Computed values

| crystal | system | method | remark | charge state stable for all Fermi levels in the Si band gap [e] |
|---|---|---|---|---|
| O vacancy near the interface of SiO2 on Si(001) under 1.5% biaxial tension | distance to interface 1 = 2.7 Å, in a-SiO2, Si coordination number 2 | TASK | one site in one model; shallow levels aren't counted | 0.00 |